Compound; Symmetry; Case; Theory; Quadrupole coupling eQVzz/h of ²⁷Al [MHz]; Net spin on the atom (in its Voronoi cell) [electrons]
2H-AlN; -; pair made of calcium on the aluminum site and zinc on the aluminum site, charge -1, spin 1/2, about Cs symmetry, nucleus: Al with 4 N at 1.88 to 1.90 Å, 3.21 Å from the atom with the most spin; r²SCAN on HSE06 geometries; 2.09; -0.001
alpha-Al2O3; No. 167; molybdenum on the aluminum site, charge +1, spin 1, about C1 symmetry, nucleus: Al with 6 O at 1.85 to 1.97 Å, 3.27 Å from the atom with the most spin; PBEsol on HSE06 geometries; 1.48; 0.005